Calculated properties

[PBEsol] Ca4LaSe5 [I4/mmm], neutral selenium vacancy (next to 2 Ca and 4 La), 30-atom cell, from the pure elements: energy of formation = 4.85 eV
[mBEEF] Al3N2As [P3m1], neutral nitrogen vacancy (site 3 of 4), 36-atom cell, from the pure elements (remark: doubtful: it includes the strain energy of another functional's geometry): energy of formation = 5.39 eV
[r²SCAN] YAl3O6 [C2/c]: calculated Eg = 5.25 eV
[r²SCAN] ScZr3Zn8 [P3m1], neutral zirconium vacancy (next to 1 Sc, 12 Zn and 3 Zr), 36-atom cell: avg. 1NN radial relaxation around the defect (+ outward, − inward) = -0.016 Å, maximum change in position of a host atom = 0.349 Å
[PBEsol] Mg2GaAl2 [P2/m]: average DOS within approximately ±0.2 eV of the Fermi level = 0.392 states/eV per atom
[LDA] Mg2ScZn [F-43m], neutral zinc vacancy, 32-atom cell, from the pure elements (remark: doubtful): energy of formation = 1.84 eV
[r²SCAN] MgAg2TiS4 [I-4], substitutional bromine impurity at the sulfur site, 1 in 16: ΔE_sub = 0.48 eV
[PET-OMat-S+D3(BJ) (machine-learned potential)] Cd4Hg2S5Te [C222], neutral sulfur on the mercury site, 24-atom cell, from the pure elements: energy of formation = 1.82 eV
[r²SCAN+D3(BJ)] Bi2Ge2O7 [C2/m]: formation enthalpy = -1.61 eV per atom
[r²SCAN] LuScMn2Ru2Si4 [C222]: formation enthalpy = -0.79 eV per atom
[MACE-MPA-0 (machine-learned potential)] SnSTe [R3m], substitutional lead impurity at the tin site (3-fold site), 1 in 8: ΔE_sub = 0.33 eV
[PBEsol] (11-20) Y2SSeH2 surface [P-3m1], 7.5 Å film: valence band maximum below the vacuum level = 5.05 eV
[HISS+SOC] (010) ordered InAs0.2Sb0.8 surface [Cm], 6.8 Å film: calculated lowest direct band-gap energy E_dir = 1.170 eV
[HSE06] michenerite (PdBiTe), (001) surface, 6.6 Å film (remark: doubtful: this k-mesh is coarse for a metal): valence band maximum below the vacuum level = 4.84 eV
[MS0] MgZr4Se8 [C2/m], substitutional tellurium impurity at the selenium site (site 1 of 3), 1 in 16: average DOS within approximately ±0.4 eV of the Fermi level = 0.391 states/eV per atom
[PET-MAD-S 1.6 (machine-learned potential)] (0001) hcp tin surface, 21.3 Å film: surface energy per unit area = 0.33 J m⁻² [expt.: Sn (I41/amd): mean surface energy 0.673 J/m² (at melting point, in vacuum, zero creep)]
[r²SCAN] magnesium oxalate [P2_1/c]: lattice parameter a = 5.379 Å, b lattice parameter = 5.001 Å, c-axis length = 6.009 Å
[LDA] Ti5V2C3 [R-3m]: average DOS within approximately ±0.4 eV of the Fermi level = 0.874 states/eV per atom
[SevenNet-l3i5 (machine-learned potential)] (100) Ca2CdAs2 surface [Cmc2_1], 8.6 Å film: surface energy per unit area = 0.77 J m⁻²
[r²SCAN] YScSb2 [Pmmn]: volume = 27.7 Å3/atom
[optB88-vdW] PdZrMoSe6 [Cm], neutral Se vacancy (site 4 of 6), 27-atom cell: average DOS within approximately ±0.4 eV of the Fermi level = 0.349 states/eV per atom
[r²SCAN] ordered Hf0.75Zr0.25Ru [Pmmm], neutral hafnium vacancy (site 2 of 2), 32-atom cell: avg. 1NN radial relaxation around the defect (+ outward, − inward) = 0.068 Å, maximum change in position of a host atom = 0.148 Å
[HSE06] (001) LaFeSi2 surface [Cmcm], 8.0 Å film: average DOS within approximately ±0.2 eV of the Fermi level = 0.409 states/eV per atom, spin polarisation near the Fermi level = 0.67 %, maximum spin magnetic moment on a single atom = 2.785 μ_B
[r²SCAN] (100) W2NiP3 surface [C2/m], 6.1 Å film: mean NN distance = 2.338 Å, geometric slab thickness excluding atomic radii = 4.761 Å, shortest interatomic distance = 2.283 Å